the gas-phase dissociation 4-NCC6H4NH2 → C7H5N2 (SMILES N#Cc1ccc([NH])cc1) + H, parent molecule: 4-aminobenzonitrile; r2SCAN-D4//ωB97X-D3(BJ) (remark: not checked against measurements); D_0 3.81 eV
removal of NCO from gaseous SiH₂(NCO) to leave SiH₂; B2GP-PLYP-D3(BJ)//ωB97X-D3(BJ) (remark: not checked against measurements); D_0 4.18 eV
the gas-phase dissociation BrO2 → BrO + O; CCSD(T)//ωB97X-D3(BJ) (remark: not checked against measurements); D_0 2.09 eV
H atom loss from gaseous CH₂FCH₂ to form CH₂FCH, parent molecule: 2-fluoroethyl radical; B2GP-PLYP-D3(BJ)//ωB97X-D3(BJ) (remark: not checked against measurements; a ground state's spin is unsure); D_0 4.59 eV
F atom loss from gaseous CF₃CN to form CF₂CN, parent molecule: trifluoroacetonitrile; B2GP-PLYP-D3(BJ)//ωB97X-D3(BJ) (remark: not checked against measurements); D_0 4.96 eV
the gas-phase dissociation SiMe3(OtBu) → SiMe2(OtBu) + CH3; B2GP-PLYP-D3(BJ)//ωB97X-D3(BJ) (remark: not checked against measurements); D_0 3.86 eV
removal of CO from gaseous Ru(CO)₄(NH₃) to leave Ru(CO)₃(NH₃); ωB97M-V//ωB97X-D3(BJ) (remark: not checked against measurements); D_0 1.11 eV
gas-phase dissociation Ca(allyl)2 → Ca(allyl) + allyl; PBE0-D3(BJ)//ωB97X-D3(BJ) (remark: not checked against measurements); D_0 2.44 eV
removal of NH₃ from gaseous Pt(CO)₂(NH₃) to leave Pt(CO)₂; CCSD(T)//ωB97X-D3(BJ) (remark: not checked against measurements); D_0 0.39 eV
gas-phase dissociation Sn(OMe)3 → Sn(OMe)2 + OCH3; r2SCAN-D4//ωB97X-D3(BJ) (remark: not checked against measurements); D_0 1.23 eV
gas-phase dissociation 1-C6H12 → CH3CH2CHCH2CHCH2 + H, parent molecule: 1-hexene; r2SCAN-D4//ωB97X-D3(BJ) (remark: not checked against measurements); D_0 3.96 eV
O atom loss from gaseous Hf(O)H₂ to form HfH₂; B2GP-PLYP-D3(BJ)//ωB97X-D3(BJ) (remark: not checked against measurements); D_0 8.05 eV